First-principles data

We ran HSE06 ΔSCF on r2SCAN+rVV10 geometries on a Sn atom (bonded to 3 Cl, and to 2 O of the surface) of intact adsorbed SnCl4 on bare α-Al2O3 (0001) substrate (adsorption density 0.73 nm⁻²) (remark: its lab check passed, but had no case like this; partly dissociated, with a bond stretched by over 18%; its calibration, in a metal, may not carry over; at best metastable, as a reacted form is lower; less sure, as electrons probably drifted into a level that the hole pulls down) and found that its Sn 3d5/2 BE (vs. E_vac of the adsorbate-free surface, one-point calibration to experiment) is 492.90 eV.

When a Sn atom (bonded to 4 Cl, and to O of the surface) of intact adsorbed SnCl4 on hydroxylated monoclinic HfO2(-111), with 2.3 terminal OH and 2.3 bridging OH per nm² (coverage 0.76 per nm²) is calculated with HSE06 ΔSCF on r2SCAN+rVV10 geometries (remark: its lab check passed, but had no case like this; its calibration, in a metal, may not carry over; a bond of the surface opens), the Sn 3d5/2 BE (vs. E_vac of the adsorbate-free surface, one-point calibration to experiment) is 493.14 eV.

When an added Sn atom (bonded to 6 O at 1.98 to 2.21 Å; 2.7 Å into the amorphous InGaZnO4 from the interface) at Sn on Ga's site with added H (charge +2; 2.0 Å into the amorphous InGaZnO4 from the interface) in a stack of a-Al2O3/a-InGaZnO4 stack is calculated with HSE06 ΔSCF (remark: atoms' shifts narrowly missed their lab check; one small model of the interface; includes a wider rearrangement of the stack), the Sn 3d5/2 core-electron binding energy (CEBE) relative to E_v of amorphous InGaZnO4, after one-point calibration to experiment is 484.55 eV.

We ran PBEsol ΔSCF on r2SCAN+rVV10 geometries on a Sn atom (bonded to 4 N, and to O of the surface) of intact adsorbed Sn(NMe2)4 on hydroxylated monoclinic ZrO2(-111) surface (4.5 bridging OH/nm²) (adsorption density 0.75 nm⁻²) (remark: its lab check passed, but had no case like this; its calibration, in a metal, may not carry over; a bond of the surface opens) and found that its Sn 3d5/2 BE (vs. E_vac of the adsorbate-free surface, one-point calibration to experiment) is 490.78 eV.